At the DFT-LDA level, TaWMoP3 (space group P3m1) shows a lattice constant a of 3.214 Å, a c-axis lattice parameter of 9.630 Å, a calculated density of 10.67 g cm⁻³, a mean distance to the closest neighbouring atom of 2.443 Å, a smallest first-neighbour distance of tungsten of 2.432 Å and a longest W–X distance (X = first-shell neighbor) of 2.442 Å.
At the r²SCAN+D3(BJ) level, ScInN2 (space group Pmn21) (ε_[001] = +2.4%, uniaxial) shows a frequency of the lowest Γ-point optical mode (negative values denote imaginary frequencies) of 94.92 cm⁻¹, an average ε∞ of 6.357 and a n∞ (orientational average) of 2.521.
According to MACE-MPA-0 (machine-learned potential), KTaO3 (space group Pm-3m) has an aggregate compressional wave velocity VP of 6.905 km/s, a polycrystalline transverse sound velocity of 4.061 km/s and an elastic Debye temperature θD of 568.5 K. As measured, KTaO3 (Pm-3m) has a Debye temperature of 311 K (single crystal).
According to GGA-PBEsol, Ga4NPAs2 (space group Ama2) has a calculated density of 5.288 g cm⁻³, a mean distance to the closest neighbouring atom of 2.148 Å, a lattice constant a of 7.539 Å, a b of 7.540 Å and a c-axis lattice parameter of 10.47 Å.